First-principles data

| Compound | Symmetry | Functional | Remark | Result |
|---|---|---|---|---|
| Ta2VO6 | C2/m | DFT-PBEsol | - | shear modulus (Hill average) 57.07 GPa; Young's modulus (Hill average) 147.6 GPa; largest spin moment on one atom 2.203 μB; Poisson's ratio (Hill average) 0.293; longitudinal speed of sound in a polycrystal 5.026 km/s; transverse speed of sound in a polycrystal 2.720 km/s |
| Ba4Cu4Co2O4SeS3 | Amm2 | PET-OMat-S (machine-learned potential) | doubtful: it relaxed to a cell whose proportions differ from the given one's by over 8% | shear modulus (Hill average) 37.64 GPa; Young's modulus (Hill average) 96.59 GPa; highest zone-centre vibration of the computed cell 551.4 cm⁻¹; energy of mixing from Ba2Cu2CoO2S2 and Ba2Cu2CoO2Se2 in the I4/mmm structure -0.322 meV/atom; Poisson's ratio (Hill average) 0.283; longitudinal speed of sound in a polycrystal 4.579 km/s |